Computed values

We ran r2SCAN+rVV10 on the reaction SiCl4(g) → SiCl3* + Cl* (dissociative adsorption) at neighbouring atoms of two dimers in one row (bare Ge and bare Ge) on otherwise hydrogen-covered silicon (001)-(2×1) surface (2.36 nm² surface cell) and found that its TS distance between the Si and Ge atoms that become bonded is 2.87 angstrom, its TS distance between the Cl and Ge atoms that become bonded is 3.53 angstrom, its d(Si–Cl) at the TS (bond cleaved) is 2.07 angstrom and its lower bound on the size of the imaginary frequency along the reaction coordinate at the TS is 76 cm⁻¹.